Q: What does PBEsol, on the structure from r²SCAN give for KCdAu3(CN)6 in C2, #5?
A: The PBEsol high-frequency dielectric constant is 3.39.

Task: estimate the PBEsol, on the structure from r²SCAN+D4 result for AsClF6 in P1, #1.
Answer: PBEsol high-frequency dielectric constant 2.08